{"formula": "tantalum molybdenum aluminum nitride Ta2MoAlN2", "sg": "#129", "xc": "PET-MAD-S 1.6 (machine-learned potential)", "V/N [Å^3/atom]": 12.2}